formula	theory	remark	result
MoSi2-type TaNi₂ (110)/fcc Au (111) junction	r²SCAN+rVV10	-	work of separation 3.38 J/m2; shortest nearest-neighbour distance across the interface 2.56 Å; contact potential difference (CPD) -0.342 eV
tetragonal Mn₂Au (001)/cubic TbNiSb (100) junction	r²SCAN+rVV10	this method failed a lab check: work of separation	work of separation 2.42 J/m2
trigonal InSiTe₃ (0001)/cubic Ge (111) junction	r²SCAN+rVV10	-	work of separation 0.647 J/m2; shortest nearest-neighbour distance across the interface 3.39 Å; interfacial dipole -0.441 eV
P63/mmc Dy(10-10) on P-6m2 NbN(10-10)	r²SCAN+rVV10	-	work of separation 3.36 J/m2; shortest nearest-neighbour distance across the interface 2.16 Å; contact potential difference (CPD) -2.11 eV
cubic Ar (100)/hexagonal Si₃N₄ (101̄0) junction, fit 2	r²SCAN+rVV10	-	work of separation 0.170 J/m2; shortest nearest-neighbour distance across the interface 3.36 Å; interfacial dipole -0.169 eV
trirutile Bi₂MgO₆ (110)/cubic NaCl (110) junction	r²SCAN+rVV10	-	work of separation 0.682 J/m2; shortest nearest-neighbour distance across the interface 2.36 Å; interfacial dipole 1.41 eV
fcc Al (110)/cubic ZnAl₂O₄ (110) junction	r²SCAN+rVV10	this method failed a lab check: work of separation	work of separation 1.68 J/m2
P4/mmm K2PdCl4(001) on R-3m BaTiF6(10-10)	r²SCAN+rVV10	-	work of separation 0.440 J/m2; shortest nearest-neighbour distance across the interface 2.57 Å; interfacial dipole -1.41 eV
bcc Li (100)/hexagonal YB₂ (101̄1) junction	r²SCAN+rVV10	-	work of separation 1.66 J/m2; shortest nearest-neighbour distance across the interface 2.26 Å; contact potential difference (CPD) -0.263 eV
bcc Li (110)/rock-salt NdSb (100) junction	r²SCAN+rVV10	-	work of separation 1.17 J/m2; shortest nearest-neighbour distance across the interface 2.66 Å; contact potential difference (CPD) -0.715 eV
δ-NbN (100)/cubic TiC (100) junction	r²SCAN+rVV10	-	work of separation 4.05 J/m2; shortest nearest-neighbour distance across the interface 2.18 Å; contact potential difference (CPD) -1.27 eV
hexagonal Co (0001)/cubic AuZn (111) junction	r²SCAN+rVV10	-	work of separation 2.90 J/m2; shortest nearest-neighbour distance across the interface 2.45 Å; contact potential difference (CPD) 0.237 eV